alpha-aluminum oxide in R-3c, no. 167, rhenium substituting for aluminum (Re_Al), net spin 2 μB at charge 0 and 1 μB at charge -1
functional: r2SCAN + one-dimensional multiphonon theory with HSE06 coupling
remark: a lower electronic state was found; the carrier changes its orbital on the way; from an extrapolated curve; other routes probably dominate; such values missed their lab check badly, and real capture can be far faster
direct multiphonon electron capture cross-section at room temperature, charge state 0: 5.8e-20 cm²

HfZrO4 in Pc, interstitial N, net spin 1 μB at charge +4 and 0 μB at charge +3, in a metastable form at charge +3
functional: HSE06 + one-dimensional multiphonon theory
remark: one charge is never the lowest (negative U); an unsure charge correction; the host also self-traps holes; the repulsion is overstated; such values missed their lab check badly, and real capture can be far faster
direct nonradiative multiphonon hole capture cross section at room temperature, initial charge state +3: 1.5e-23 cm²
direct nonradiative multiphonon hole capture cross section at T = 450 K, initial charge state +3: 3.4e-22 cm²
hole capture coefficient Cp at room temperature by direct multiphonon capture, initial charge state +3: 1.1e-16 cm³/s
thermal activation energy of σp near 300 K, hole capture by the defect in charge state +3: 0.22 eV

c-silicon, pair made of a substitutional gold dopant and chromium in an interstitial position (Au_Si–Crᵢ), net spin 2 μB at charge +1 and 3 μB at charge 0
functional: HISS + one-dimensional multiphonon theory with HSE06 coupling
remark: may be a broken-symmetry spin state; from an extrapolated curve; other routes probably dominate; such values missed their lab check badly, and real capture can be far faster
direct nonradiative multiphonon hole capture cross section at room temperature, initial charge state 0: 1.4e-16 cm²

Si2N2O in Cmc21, C on N's site, net spin 0 μB at charge +1 and 1 μB at charge 0
functional: HSE06 + one-dimensional multiphonon theory
remark: a lower electronic state was found; such values missed their lab check badly, and real capture can be far faster
direct nonradiative multiphonon hole capture cross section at room temperature, initial charge state 0: 2.8e-16 cm²
direct nonradiative multiphonon hole capture cross section at T = 150 K, initial charge state 0: 1.8e-16 cm²
direct nonradiative multiphonon hole capture cross section at T = 450 K, initial charge state 0: 4.5e-16 cm²
hole capture coefficient Cp at room temperature by direct multiphonon capture, initial charge state 0: 2.2e-09 cm³/s
thermal activation energy of σp near 300 K, hole capture by the defect in charge state 0: 0.03 eV

4H-silicon carbide, pair made of chlorine substituting for carbon and a carbon interstitial (Cl_C–Cᵢ), on the hexagonal site of C, net spin 0 μB at charge +1 and 1 μB at charge 0, in a metastable form at charge +1
functional: HSE06 + one-dimensional multiphonon theory
remark: it has rearranged away from the named sites; from an extrapolated curve; such values missed their lab check badly, and real capture can be far faster
direct multiphonon electron capture cross-section at room temperature, charge state +1: 6e-14 cm²
direct multiphonon electron capture cross-section at 150 K, charge state +1: 1e-13 cm²
direct multiphonon electron capture cross-section at 450 K, charge state +1: 4.7e-14 cm²
nonradiative electron capture coefficient at room temperature, direct multiphonon emission, for a center initially in charge state +1: 1.2e-06 cm³/s
activation energy of the electron capture cross-section near 300 K, charge state +1: -0.02 eV

rhombohedral LaAlO3 in R-3c, Sb on Al's site, net spin 0 μB at charge +2 and 1 μB at charge +1
functional: r2SCAN + one-dimensional multiphonon theory with HSE06 coupling
remark: one charge is never the lowest (negative U); from an extrapolated curve; other routes probably dominate; such values missed their lab check badly, and real capture can be far faster
direct multiphonon electron capture cross-section at room temperature, charge state +2: 1.3e-21 cm²

zinc-blende ZnSe in F-43m, As on Se's site, net spin 0 μB at charge +1 and 1 μB at charge 0
functional: r2SCAN + one-dimensional multiphonon theory with HSE06 coupling
remark: one vibration describes it poorly; one charge would lose its carrier to a band; from an extrapolated curve; such values missed their lab check badly, and real capture can be far faster
direct nonradiative multiphonon hole capture cross section at room temperature, initial charge state 0: 1.6e-21 cm²

wurtzite ZnO in P63mc, As on O's site, net spin 1 μB at charge 0 and 0 μB at charge -1
functional: HSE06 + one-dimensional multiphonon theory
remark: from an extrapolated curve; other routes probably dominate; such values missed their lab check badly, and real capture can be far faster
direct nonradiative multiphonon hole capture cross section at room temperature, initial charge state -1: 3.1e-21 cm²
direct nonradiative multiphonon hole capture cross section at T = 150 K, initial charge state -1: 2.3e-22 cm²
direct nonradiative multiphonon hole capture cross section at T = 450 K, initial charge state -1: 4.2e-20 cm²
hole capture coefficient Cp at room temperature by direct multiphonon capture, initial charge state -1: 2.8e-14 cm³/s
thermal activation energy of σp near 300 K, hole capture by the defect in charge state -1: 0.15 eV

diamond-cubic germanium in Fd-3m, no. 227, pair made of a substitutional bismuth dopant and a substitutional sulfur dopant (Bi_Ge–S_Ge), net spin 0 μB at charge +1 and 1 μB at charge 0
functional: DD-r2SCAN + one-dimensional multiphonon theory with HSE06 coupling
remark: it has rearranged away from the named sites; one charge is never the lowest (negative U); the carrier changes its orbital on the way; from an extrapolated curve; near or past the s-wave limit, so it only shows fast capture; such values missed their lab check badly, and real capture can be far faster
direct multiphonon electron capture cross-section at room temperature, charge state +1: 2.5e-13 cm²

wurtzite gallium nitride in P6₃mc, no. 186, pair made of calcium substituting for gallium and the gallium vacancy (Ca_Ga–V_Ga), net spin 0 μB at charge 0 and 1 μB at charge -1
functional: r2SCAN + one-dimensional multiphonon theory with HSE06 coupling
remark: a lower electronic state was found; such values missed their lab check badly, and real capture can be far faster
direct multiphonon electron capture cross-section at room temperature, charge state 0: 4.2e-15 cm²

Cu2O in Pn-3m, interstitial H, net spin 1 μB at charge 0 and 0 μB at charge -1, in a metastable form at charge 0
functional: r2SCAN + one-dimensional multiphonon theory with HSE06 coupling
remark: one vibration describes it poorly; the carrier changes its orbital on the way; from an extrapolated curve; such values missed their lab check badly, and real capture can be far faster
direct multiphonon electron capture cross-section at room temperature, charge state 0: 2.2e-21 cm²

β-Si3N4 in P63/m, Ti on Si's site next to a vacancy of N, on the N site with 3 Si neighbours at a mean 1.73 Å, net spin 1 μB at charge 0 and 0 μB at charge -1
functional: r2SCAN + one-dimensional multiphonon theory with HSE06 coupling
remark: other routes probably dominate; such values missed their lab check badly, and real capture can be far faster
direct multiphonon electron capture cross-section at room temperature, charge state 0: 1.4e-23 cm²